Calculated properties

- WMo4S10 (Cm), sheet, 1 layer: rVV10 (remark: doubtful) m<sub>h</sub>* (harmonic average over directions) 3.187 m₀
- Fr2BiF6, (10-11) film, about 8 Å thick (on the ordered crystal's own axes), with Br for the outermost F: DFT-r2SCAN mean density of states in a window of roughly ±0.2 eV centred on E<sub>F</sub> 0.219 states/eV per atom
- Sr<sub>4</sub>MnRe<sub>3</sub>Si<sub>4</sub> (I-42m, No. 121): DFT-r2SCAN (remark: not the ground state) bulk elastic modulus 31 GPa
- Ag2SnTe3 (Cmc21): PET-OMat-S (machine-learned potential) volume per atom 34.5 Å^3/atom
- Ta3Mo8 (C2/m), (100) surface, 11.3 Å film: r²SCAN+rVV10 work function φ 3.76 eV
- chalcopyrite MgSiP<sub>2</sub>, Ti<sub>Mg</sub>, 1 in 8: DFT-r2SCAN net μ<sub>spin</sub> per cell 2 μ_B, maximum atom-resolved spin moment 1.358 μ_B
- (10-10)-oriented Pb<sub>3</sub>CdS<sub>2</sub>Se<sub>2</sub> surface (R-3m, No. 166), 6.0 Å film: DFT-HSE06 calculated E<sub>gap</sub> 0.91 eV
- K3Ta2PbO9 (P-3m1), Rb substituting for K (site 1 of 2), 1 in 6: vdW-DF-cx (remark: doubtful: it includes the strain energy of another functional's geometry) substitution energy 0.21 eV